According to r2SCAN, Au2 Zn1 in P63/mmc has an unscreened Drude plasma energy of 8.47 eV, a lowest bare plasma energy over all polarisations of 7.85 eV, a localised surface plasmon Q factor (−ε1/ε2) for 633 nm light of 1.7, a total solar absorptance of an opaque surface of 21 %, a daylight transmittance of a 10 nm film of 39 % and a width of the hyperbolic region of 0.00 eV.
According to HSE06, Am1 O9 Ra3 Ta2 in P-3m1 has a computed minimum direct band gap of 0.53 eV.
According to r2SCAN, LaNbGe in P4/nmm has a μ_0M_s of 0.11 T and a Fermi-level spin polarization of 48 %.
According to r2SCAN+rVV10, Rb2WSe4 in Pnma has a ∂Eg/∂p of -80.2 meV/GPa, a computed band gap volume deformation potential of 1.40 eV, a computed dE_g^dir/d ln V of 1.40 eV and a bulk modulus of 17.5 GPa.
According to r2SCAN, B6 Ni3 Sc2 in Cmmm has a real part of the relative permittivity at 633 nm of -2.9 and an imaginary part of the dielectric function at 633 nm of 19.
At the r2SCAN level, Co2 Ga1 Nb2 in Immm shows a real part of the relative permittivity at 633 nm of 1.9 and an imaginary part of the dielectric function at 633 nm of 24.
According to r2SCAN, Ag1 Pt2 W1 in P4/mmm (remark: metallic, and in good metals electrons carry most of the heat) has a K/μ of 2.35, a longitudinal wave velocity of 4.29 km/s, a speed of sound (transverse waves) of 2.24 km/s, an average speed of sound of 2.50 km/s, a TD of 297 K and a lower limit of lattice thermal conductivity of 0.78 W/mK.
According to HSE06, N2 Pu2 Rh1 in I4/mmm has a computed band gap of 0.00 eV.
According to r2SCAN, HfFePtAl in F-43m has an E_form of -0.72 eV atom⁻¹.
According to r2SCAN, CdCrPa2O8 in I-4 has a net magnetic moment μ of 0.17 μ_B/atom.
At the r2SCAN level, LiVSeS in P63mc shows a density of states effective mass for electrons of 4.0 m_0, an effective density of states in the conduction band at 300 K of 2e+20 cm^-3, an energy distance to the next-lowest conduction band with the same spin orientation of 0.00 eV, an effective hole mass of 2.6 m_0, a density of states effective mass of holes of 5.7 m_0 and an effective density of states in the valence band at 300 K of 3.4e+20 cm^-3.
At the HSE06 level, Hg1 K2 Se2 in C2/m shows a computed minimum direct band gap of 2.75 eV, a bandgap calculated with spin–orbit coupling (SOC) of 2.53 eV and a computed Eg^dir (with SOC) of 2.66 eV.